DFT results

Ti$_{6}$CN$_{5}$ (space group C2/m, #12); DFT (r2SCAN); average Bader volume of Ti: 7.7 Å³; average Bader volume of C: 11.9 Å³; average Bader volume of N: 11.4 Å³
Zn$_{2}$CoPoO$_{6}$ (space group C2/c, #15); r²SCAN+U; avg. Bader charge (Zn): 1.36 e; avg. Bader charge (Co): 1.45 e; avg. Bader charge (Po): 2.95 e; avg. Bader charge (O): -1.18 e
C$_{16}$H$_{12}$F$_{3}$NO$_{4}$ (space group P-1, #2); r²SCAN+rVV10; DOS effective mass m$_{d}$* of the conduction band: 5.8 mₑ; conduction-band effective DOS at 300 K: 3.5e+20 cm^-3; energy separation between the two lowest conduction bands: 0.21 eV; effective hole mass: 4.3 mₑ; hole DOS mass m$_{dh}$: 3.7 mₑ; effective density of states for holes at T = 300 K: 1.8e+20 cm^-3
Y$_{2}$Rh$_{3}$GaSi$_{4}$ (space group P-4m2, #115); DFT (r2SCAN); absorption cross section per unit volume of a small sphere in water from 400 to 700 nm: 19 μm²/μm³; absorption cross section per unit volume of a small sphere in water from 700 to 1350 nm: 6.6 μm²/μm³
Rb$_{3}$Pu$_{3}$SnSe$_{8}$ (space group R-3m, #166); r²SCAN+rVV10; local magnetic moment on Pu: 4.74 μB; local magnetic moment on Sn: 0.03 μB
Sc4Pd2Pt3 (space group C2/m); DFT (r2SCAN); density of states at the Fermi energy including spin-orbit interaction: 0.51 per eV per atom
V$_{2}$FeB$_{2}$ (space group Immm, #71); DFT (r2SCAN) (remark: metallic, and in good metals electrons carry most of the heat); bulk/shear modulus ratio: 1.35; longitudinal speed of sound: 9.04 km/s; shear wave velocity: 5.52 km/s; mean sound speed: 6.10 km/s; Debye characteristic temperature: 860 K; minimum lattice thermal conductivity: 2.5 W m⁻¹ K⁻¹
BaSeS$_{2}$ (space group C2/c, #15); r²SCAN+rVV10; bulk elastic modulus: 20 GPa
Rb2CuBr2Cl2 (space group Cmce); r²SCAN+U+rVV10; 4p-projected electron count per Rb site in the occupied bands: 6.0; barycentre of the filled part of the Rb 4p band referenced to the valence band edge E$_{v}$: -9.16 eV; 3d-projected electron count per Cu site in the occupied bands: 9.4; barycentre of the filled part of the Cu 3d band referenced to the valence band edge E$_{v}$: -3.35 eV; 4p-projected electron count per Br site in the occupied bands: 5.6; barycentre of the filled part of the Br 4p band referenced to the valence band edge E$_{v}$: -1.19 eV
Zr$_{9}$Zn$_{4}$O$_{3}$ (space group P6$_{3}$/mmc, #194); DFT (r2SCAN); atomic volume: 16.5 Å3/atom
AuSn$_{2}$Sb$_{2}$ (space group Pbam, #55); r²SCAN+rVV10; interband contribution to ε$_{2}$ at 3 eV: 13; interband contribution to ε$_{2}$ at 5 eV: 4.1
CaTaNi$_{10}$ (space group Pmmm, #47); DFT (r2SCAN); J$_{s}$: 0.28 T; spin polarisation P(E$_{F}$): -47 %
CoTiO3 (space group R-3); r²SCAN+U; magnitude of the Ti quadrupole coupling constant: 17.0 MHz; highest Ti NQR frequency: 3.64 MHz; V$_{zz}$ at the O nucleus: -2.73 ×10²¹ V/m²; O quadrupolar asymmetry parameter η$_{Q}$: 0.78; magnitude of the O quadrupole coupling constant: 1.69 MHz; highest O NQR frequency: 0.464 MHz
LaTc$_{2}$C$_{2}$ (space group Fddd, #70); DFT (r2SCAN); interband contribution to ε$_{2}$ at 0.5 eV: 48; interband contribution to ε$_{2}$ at 0.75 eV: 26; interband contribution to ε$_{2}$ at 1 eV: 29; interband contribution to ε$_{2}$ at 1.25 eV: 28; interband contribution to ε$_{2}$ at 1.5 eV: 24; interband contribution to ε$_{2}$ at 2 eV: 21
wolframite-type MnReO$_{4}$; r²SCAN+U; bulk/shear modulus ratio: 2.16; longitudinal speed of sound: 5.31 km/s; shear wave velocity: 2.84 km/s; mean sound speed: 3.17 km/s; Debye characteristic temperature: 420 K; minimum lattice thermal conductivity: 1.2 W m⁻¹ K⁻¹
HfNi$_{2}$ZnAl$_{4}$ (space group I4/mmm, #139); DFT (r2SCAN); atomic volume: 14.2 Å3/atom